[r²SCAN+U+rVV10] NaMnBr3 (Ama2): hole mass along the b-axis = 4.0 m_e, m*h,∥c = 5.9 m_e, a-axis hole effective mass = 9.6 m_e
[r²SCAN] Ca2Bi2O5 (P-1): hole effective mass at 19° from the normal to the ac plane = 3.7 m_e, mh* (41° from a*) = 5.3 m_e, valence-band hole effective mass at an angle of 25° to c = 16 m_e
[r²SCAN] Hf2(CN2)N2 (P-3m1): effective mass of holes in the a–b plane = 3.2 m_e, m*h,∥c = 0.66 m_e
[r²SCAN+U] Sr3MnNb2O9 (P-3m1): effective mass of holes in the a–b plane = 2.7 m_e, m*h,∥c = 3.5 m_e